Calculated properties

Crystal	Theory	Work of separation [J/m2]	Minimum distance across the interface d_min [angstrom]	Interfacial dipole [eV]
P42/mnm ZnF2(110) on F-43m SiC(110)	r2SCAN+rVV10	1.60	1.64	-0.455